First-principles data

Crystal, Symmetry, Method, Remark, net magnetization [μB per atom]
monoclinic Ag3LiCs2Cl6, C2, r2SCAN+rVV10, -, 0.00
tetragonal Rh2KS2, I4/mmm, r2SCAN, the magnetic order is undecided, 0.29